| Compound | Symmetry | Case | Theory | Remark | Electron band mass [m_e] |
|---|---|---|---|---|---|
| MoSe2 | - | sheet, +1.5% biaxial strain in its plane | DFT-LDA | - | 0.46 |
| InAl₄P₂As₃ | R3m | +2% strain along [0001], no Poisson relaxation | PBE+D3(BJ) | - | 0.36 |
| InGaAl₂Sb₄ | Cm | - | GGA-PBEsol | - | 0.03 |
| GeSi₂C₃ | P6₃mc | (112̄0) in-plane biaxial strain of -2.4% | GGA-PBE | - | 0.41 |
| Sn2Ge2SeTe3 | Cm | +1.5% uniaxial strain along [001], other dimensions held | GGA-PBE | doubtful: the gap is so narrow that the bands may be inverted | 0.16 |
| HfZr₂SiO₈ | P4̄m2 | - | PW91 | - | 0.40 |
| Sc₂InAlN₄ | P4/mmm | - | GGA-PBEsol | - | 0.27 |
| InGa₂P₃ | Cm | - | GGA-PBE | - | 0.19 |
| Ca2PbSnO6 | Pmm2 | - | WC | doubtful: the gap is so narrow that the bands may be inverted | 0.14 |
| WMoS₄ | - | free-standing 2D crystal, uniaxially strained in-plane by +2%, normal to a shortest lattice vector | r2SCAN meta-GGA | - | 0.35 |
| H2CdSnO4 | Pm | - | PBE+U | - | 0.25 |
| Ba₂SrTi₃O₉ | Cm | (001) in-plane biaxial strain of -0.5% | GGA-PBE | - | 1.10 |